DFT results

Formula; Symmetry; Case; Method; Surface formation energy [J/m^2]
W₃₁Cd; Fm3̄m; (1 1 0)-oriented surface; r²SCAN; 3.4
Ag16PdTa15O48; R-3; (10-14) surface; r²SCAN; 1.2
Hf₅Te; C2/m; (0 0 1)-oriented surface; r²SCAN; 1.0
HfTa₃N₆; P2₁/m; (2 0 1̄)-oriented surface; r²SCAN; 1.4
SrZnGe; P63/mmc; (10-13) surface; r²SCAN; 0.9
YAlGeO5; Pbam; (211) surface; r²SCAN; 1.5
Zr₂Ni₃Si₄; Cmce; (1 3 1)-oriented surface, no spin; r²SCAN; 2.0
Ba₂MnTe₃; Pnma; (1 1 1)-oriented surface; r²SCAN; 0.5